First-principles data

r2SCAN with half a core hole predicts that an O atom (neighbours Ga at 1.85 Å (which has 4 O), Zn at 1.94 Å (4 O), In at 2.15 Å (4 O); 2.47 Å from the defect) at an O vacancy (charge +2; the missing O was bonded to 1 In, 1 Ga and 1 Zn; nearest metals In at 2.3 Å, Zn at 2.4 Å, Ga at 2.8 Å, In at 3.1 Å and Ga at 3.4 Å) in low-density a-InGaZnO4 model with ρ = 5.24 g·cm⁻³ (broadening of 1 eV, energy axis shifted so the ZnO peak matches experiment) (remark: such values missed their lab check; a learned potential made the glass) has a photon energy at which the O K-edge absorption cross section first reaches 0.25 Mb of 531.44 eV, a center of mass of the O K-edge XAS spectrum between 528 and 548 eV of 538.56 eV, an E_peak (O K-edge XAS, peak 1 of 3) of 533.2 eV, an energy of the 2nd of 3 maxima in the oxygen K-edge X-ray absorption spectrum of 537.7 eV and an energy of the 3rd of 3 absorption maxima at the oxygen K edge of 544.7 eV.